Calculated properties

At the MACE-MPA-0 (machine-learned potential) level, Rb3SbTe4 in #217 shows a formation energy from the elements of -0.71 eV per atom.

At the DFT (PBEsol) level, LN in #160 shows a formation energy from the elements of -2.56 eV per atom. As measured, LiNbO3 (hexagonal, R3c) has a formation enthalpy of -2.8299 eV/atom (298 K).

According to PET-OMat-S (machine-learned potential), Ag6Ni in #166 has a formation energy from the elements of 0.12 eV per atom.

At the DFT (r2SCAN) level, IrPdSi2 in Pmc21 shows a formation energy from the elements of -0.67 eV per atom.

At the DFT (r2SCAN) level, TiTa2Mo6 in P-31m shows a formation energy from the elements of -0.11 eV per atom.

According to DFT (r2SCAN), SnIn4Sb2Se in #121 has a formation energy from the elements of -0.27 eV per atom.

According to PET-OMat-S (machine-learned potential), Hf3Pt2NiSi3 in Imm2 has a formation energy from the elements of -0.93 eV per atom.

At the MACE-MPA-0 (machine-learned potential) level, LaCsS2 in #194 shows a formation energy from the elements of -1.90 eV per atom.